Calculated properties

crystal & case & method & result \\
\hline
pre-reaction complex of the gas-phase protolysis Ti(OH)2Cl2 + H2O → Ti(OH)3Cl + HCl & multiplicity: singlet & ωB97X-D3(BJ) & distance between the H and Cl atoms that become bonded in the reaction 2.55 Å; Mayer bond order of the H–Cl bond formed in the reaction 0.03 \\
gas-phase TS for protolytic formation of Ti(CH3O)3Cl from Ti(CH3O)2Cl2 and CH3OH with release of HCl & singlet-state reaction & ωB97X-D3(BJ) & r(H–Cl) for the bond being formed 1.53 Å; Mayer bond order of the incipient H···Cl bond 0.56 \\
gas-phase TS for protolytic formation of SiBrCl3 from SiCl4 and HBr with release of HCl & singlet-state reaction & ωB97X-D3(BJ) & r(H–Cl) for the bond being formed 1.41 Å; Mayer bond order of the incipient H···Cl bond 0.65 \\
gas-phase TS for protolytic formation of SnH4 from SnH3Cl and H2 with release of HCl & singlet-state reaction & ωB97X-D3(BJ) & r(H–Cl) for the bond being formed 1.69 Å; Mayer bond order of the incipient H···Cl bond 0.33 \\
pre-reaction complex of the gas-phase protolysis MoO(NH2)Cl3 + NH3 → MoO(NH2)2Cl2 + HCl & multiplicity: singlet & ωB97X-D3(BJ) & distance between the H and Cl atoms that become bonded in the reaction 2.63 Å; Mayer bond order of the H–Cl bond formed in the reaction 0.04 \\
pre-reaction complex of the gas-phase protolysis InCl3 + CH3CH2OH → In(CH3CH2O)Cl2 + HCl & multiplicity: singlet & ωB97X-D3(BJ) & distance between the H and Cl atoms that become bonded in the reaction 2.96 Å; Mayer bond order of the H–Cl bond formed in the reaction 0.00 \\
gas-phase TS for protolytic formation of WO2(CH3CH2O)Cl from WO2Cl2 and CH3CH2OH with release of HCl & singlet-state reaction & ωB97X-D3(BJ) & r(H–Cl) for the bond being formed 1.45 Å; Mayer bond order of the incipient H···Cl bond 0.65 \\
transition state for protolytic elimination of HCl from RhCl(PF3)2 + (CH3)2NNH2 to form Rh(CH3N(CH3)NH)(PF3)2 in the gas phase & singlet-state reaction & ωB97X-D3(BJ) & r(H–Cl) for the bond being formed 1.69 Å; Mayer bond order of the incipient H···Cl bond 0.50 \\
pre-reaction complex of the gas-phase protolysis MoOCl4 + PH3 → MoO(PH2)Cl3 + HCl & multiplicity: singlet & ωB97X-D3(BJ) & distance between the H and Cl atoms that become bonded in the reaction 3.32 Å; Mayer bond order of the H–Cl bond formed in the reaction 0.00 \\
gas-phase TS for protolytic formation of Sn(CH3O)3Cl from Sn(CH3O)2Cl2 and CH3OH with release of HCl & singlet-state reaction & ωB97X-D3(BJ) & r(H–Cl) for the bond being formed 1.43 Å; Mayer bond order of the incipient H···Cl bond 0.69 \\
transition state for protolytic elimination of HCl from VCl4 + HN(CH3)2 to form V(N(CH3)2)Cl3 in the gas phase & along the doublet reaction coordinate & ωB97X-D3(BJ) & r(H–Cl) for the bond being formed 1.46 Å; Mayer bond order of the incipient H···Cl bond 0.66 \\
the reactant complex of the gas-phase silylation RhCl3 + SiHCl3 → Rh(SiCl3)Cl2 + HCl & singlet & ωB97X-D3(BJ) & distance between the H and Cl atoms that become bonded in the reaction 2.26 Å; Mayer bond order of the H–Cl bond formed in the reaction 0.06 \\
pre-reaction complex of the gas-phase protolysis W(CH3O)2Cl3 + CH3OH → W(CH3O)3Cl2 + HCl & doublet state & ωB97X-D3(BJ) & distance between the H and Cl atoms that become bonded in the reaction 2.42 Å; Mayer bond order of the H–Cl bond formed in the reaction 0.06 \\